compound  symmetry  case  functional  result
cubic Ga3AlP4  P-43m, no. 215  substitutional barium impurity at the gallium site, ordered alloy  HSE06  r_min(Ba–P), charge state q = +1 2.83 angstrom; displacement of Ba from the lattice site in charge state +1 0.84 angstrom; r_min(Ba–P), charge state q = 0 2.83 angstrom; displacement of Ba from the lattice site in charge state 0 0.77 angstrom; r_min(Ba–P), charge state q = -1 2.87 angstrom; displacement of Ba from the lattice site in charge state -1 0.52 angstrom
InAlP2  P-4m2  Ba on Al's site  HSE06  r_min(Ba–P), charge state q = +2 3.00 angstrom; displacement of Ba from the lattice site in charge state +2 0.84 angstrom; r_min(Ba–P), charge state q = 0 2.88 angstrom; displacement of Ba from the lattice site in charge state 0 0.64 angstrom; r_min(Ba–P), charge state q = -1 2.93 angstrom; displacement of Ba from the lattice site in charge state -1 0.59 angstrom
zinc-blende GaP  F-43m  Ba on Ga's site  r2SCAN  r_min(Ba–P), charge state q = +1 2.85 angstrom; displacement of Ba from the lattice site in charge state +1 1.12 angstrom; r_min(Ba–P), charge state q = 0 2.82 angstrom; displacement of Ba from the lattice site in charge state 0 0.98 angstrom; r_min(Ba–P), charge state q = -1 2.88 angstrom; displacement of Ba from the lattice site in charge state -1 0.95 angstrom